According to r²SCAN, the Mg-Rh-Ga compound MgRh$_{2}$Ga$_{3}$ (space group Cmmm) has a calculated E$_{gap}$ of 0.0 eV.
At the r²SCAN+U level, Zn2MnO4 (space group P4322) shows an effective hole mass parallel to the ab plane of 1.6 m₀ and a m$_{h}$* (∥ c) of 37 m₀.
At the r²SCAN+rVV10 level, the francium lithium copper chloride FrLiCu$_{2}$Cl$_{4}$ (space group I222) shows a valence-band separation E$_{v1}$ − E$_{v2}$ of 0.69 eV.
According to r²SCAN, the Mg-Ni-In compound MgNiIn$_{2}$ (space group Cmcm) has a single-crystal elastic constant C11 of 94.8 GPa, a single-crystal elastic constant C12 of 62.4 GPa, a single-crystal elastic constant C13 of 67.3 GPa, a single-crystal elastic constant C22 of 118 GPa, a single-crystal elastic constant C23 of 56.3 GPa and a single-crystal elastic constant C33 of 114 GPa.